Computed values

largely disordered Ru3Pb on amorphous HfO2 with 2 O/nm² between them by r²SCAN (remark: a learned potential made the glass; this method failed its lab check) => metal gate effective work function 4.776 eV